{"formula": "amorphous phase of GeSe", "case": "reaction Ge-Ge + HF → Ge-F + H-Ge of one molecule with one Ge-Ge bond, at one 2.55 Å bond picked as typical, with the attacked Ge bonded to 2 Se and 2 Ge, and the leaving Ge to 3 Se and 1 Ge at angles of 105°, 115° and 132° to the bond", "xc": "PBE0-D3(BJ) on r2SCAN+rVV10 geometries", "remark": "not checked against measurements; a learned potential made the glass", "energy of the molecule beside the bond before it reacts (relative to the free gas and the empty glass) [eV]": 0.36}
{"formula": "amorphous SiOCN with 11% H (modelled as Si40O40N18C10H14)", "case": "reaction Si-O + CH3OH → Si-OCH3 + H-O of one molecule with one Si-O bond, at one 1.64 Å bond picked as typical, with the attacked Si bonded to 2 O and 2 C, and the leaving O to 2 Si at an angle of 120° to the bond", "xc": "r2SCAN on r2SCAN+rVV10 geometries", "remark": "not checked against measurements; the glass is a bond-switching model", "energy of the molecule beside the bond before it reacts (relative to the free gas and the empty glass) [eV]": -0.41}
{"formula": "methylated silica glass (SiCOH) with three Si atoms per methyl group (simulation cell Si₃₀C₁₀O₅₅H₃₀)", "case": "reaction Si-O + HBr → Si-Br + H-O of one molecule with one Si-O bond, at one 1.65 Å bond picked for a low transition state, with the attacked Si bonded to 3 O and 1 C, and the leaving O to 2 Si at an angle of 122° to the bond", "xc": "r2SCAN on r2SCAN+rVV10 geometries", "remark": "not checked against measurements; the glass is a bond-switching model", "energy of the molecule beside the bond before it reacts (relative to the free gas and the empty glass) [eV]": -0.22}
{"formula": "amorphous phase of HfSiO₄", "case": "reaction Hf-O + CH3OH → Hf-OCH3 + H-O of one molecule with one Hf-O bond, at one 1.87 Å bond picked for a low product, with the attacked Hf bonded to 6 O, and the leaving O to 2 Hf at an angle of 149° to the bond", "xc": "r2SCAN on r2SCAN+rVV10 geometries", "remark": "not checked against measurements; a learned potential made the glass; other bonds change too; the search is unsure in glasses with a metal", "energy of the molecule beside the bond before it reacts (relative to the free gas and the empty glass) [eV]": -0.02}
{"formula": "amorphous phase of TiO₂", "case": "reaction Ti-O + H2S → Ti-SH + H-O of one molecule with one Ti-O bond, at one 2.17 Å bond picked as typical, with the attacked Ti bonded to 6 O, and the leaving O to 3 Ti at angles of 102° and 112° to the bond", "xc": "rev-vdW-DF2 on r2SCAN+rVV10 geometries", "remark": "not checked against measurements; a learned potential made the glass; other bonds change too; the search is unsure in glasses with a metal; includes a lasting rearrangement of the glass", "energy of the molecule beside the bond before it reacts (relative to the free gas and the empty glass) [eV]": 3.73}
{"formula": "a-Si:H (10% H, H₁₂Si₁₀₈ cell)", "case": "reaction Si-Si + HCl → Si-Cl + H-Si of one molecule with one Si-Si bond, at one 2.41 Å bond picked as typical, with the attacked Si bonded to 4 Si, and the leaving Si to 4 Si at angles of 90°, 107° and 118° to the bond", "xc": "PBE0-D3(BJ) on r2SCAN+rVV10 geometries", "remark": "not checked against measurements; a learned potential made the glass; some cells of the glass have a lower form", "energy of the molecule beside the bond before it reacts (relative to the free gas and the empty glass) [eV]": 0.18}
{"formula": "a-SiOₓ (x = 1.5, Si₄₄O₆₆ model)", "case": "reaction Si-Si + H2 → Si-H + H-Si of one molecule with one Si-Si bond, at one 2.36 Å bond picked for a low transition state, with the attacked Si bonded to 2 O and 2 Si, and the leaving Si to 2 O and 2 Si at angles of 97°, 115° and 117° to the bond", "xc": "PBE0-D3(BJ) on r2SCAN+rVV10 geometries", "remark": "not checked against measurements; the glass is a bond-switching model", "energy of the molecule beside the bond before it reacts (relative to the free gas and the empty glass) [eV]": 0.27}
{"formula": "amorphous phase of Al₃O₃N", "case": "reaction Al-O + NH3 → Al-NH2 + H-O of one molecule with one Al-O bond, at one 1.77 Å bond picked as typical, with the attacked Al bonded to 3 O and 1 N, and the leaving O to 3 Al at angles of 112° and 114° to the bond", "xc": "rev-vdW-DF2 on r2SCAN+rVV10 geometries", "remark": "not checked against measurements; a learned potential made the glass; other bonds change too; the search is unsure in glasses with a metal", "energy of the molecule beside the bond before it reacts (relative to the free gas and the empty glass) [eV]": 0.94}
{"formula": "amorphous phase of Zr₂Al₂O₇", "case": "reaction Zr-O + NH3 → Zr-NH2 + H-O of one molecule with one Zr-O bond, at one 2.03 Å bond picked for a low transition state and for a low product, with the attacked Zr bonded to 7 O, and the leaving O to 1 Al and 2 Zr at angles of 104° and 129° to the bond", "xc": "PBE0-D3(BJ) on r2SCAN+rVV10 geometries", "remark": "not checked against measurements; a learned potential made the glass; other bonds change too; the search is unsure in glasses with a metal", "energy of the molecule beside the bond before it reacts (relative to the free gas and the empty glass) [eV]": -0.43}
{"formula": "amorphous SrTiO3", "case": "reaction Ti-O + NH3 → Ti-NH2 + H-O of one molecule with one Ti-O bond, at one 1.77 Å bond picked for a low transition state, with the attacked Ti bonded to 5 O, and the leaving O to 1 Ti and 3 Sr at angles of 91°, 100° and 147° to the bond", "xc": "r2SCAN on r2SCAN+rVV10 geometries", "remark": "not checked against measurements; a learned potential made the glass; other bonds change too; the search is unsure in glasses with a metal", "energy of the molecule beside the bond before it reacts (relative to the free gas and the empty glass) [eV]": 0.47}
{"formula": "amorphous organosilicate dielectric (SiCOH) containing one -CH3 group per silicon atom (simulated as Si₂₂C₂₂O₃₃H₆₆)", "case": "reaction Si-O + CH3OH → Si-OCH3 + H-O of one molecule with one Si-O bond, at one 1.63 Å bond picked for a low product, with the attacked Si bonded to 4 O, and the leaving O to 2 Si at an angle of 128° to the bond", "xc": "r2SCAN on r2SCAN+rVV10 geometries", "remark": "not checked against measurements; the glass is a bond-switching model", "energy of the molecule beside the bond before it reacts (relative to the free gas and the empty glass) [eV]": 0.25}
{"formula": "amorphous SiOₓ with x = 1.75 (modelled as Si40O70)", "case": "reaction Si-Si + HCl → Si-Cl + H-Si of one molecule with one Si-Si bond, at one 2.29 Å bond picked as typical, with the attacked Si bonded to 3 O and 1 Si, and the leaving Si to 3 O and 1 Si at angles of 108°, 109° and 111° to the bond", "xc": "rev-vdW-DF2 on r2SCAN+rVV10 geometries", "remark": "not checked against measurements; the glass is a bond-switching model", "energy of the molecule beside the bond before it reacts (relative to the free gas and the empty glass) [eV]": -0.41}
{"formula": "amorphous phase of Ta₂O₅", "case": "reaction Ta-O + CH3OH → Ta-OCH3 + H-O of one molecule with one Ta-O bond, at one 1.9 Å bond picked for a low transition state, with the attacked Ta bonded to 6 O, and the leaving O to 2 Ta at an angle of 130° to the bond", "xc": "r2SCAN+rVV10", "remark": "not checked against measurements; a learned potential made the glass; other bonds change too; the search is unsure in glasses with a metal", "energy of the molecule beside the bond before it reacts (relative to the free gas and the empty glass) [eV]": -0.36}